First-principles data

Task: estimate the r²SCAN+rVV10 result for an N atom (bonded to 2 C and Ti, and to Mo of the surface; one of 2 alike) of intact adsorbed Ti(NMe2)4 on Mo(110) with half a monolayer of O adsorbed at three-fold hollows in a (2×1) pattern (adsorbed at a surface density of 0.89 × 10¹⁴ per cm²) (remark: at best metastable, as a reacted form is lower).
Answer: bond length N-C 1.47 Å, bond length N-Ti 2.25 Å, bond length N-Mo (to the surface) 2.35 Å and height above the adsorbate-free surface's top heavy atom 1.3 Å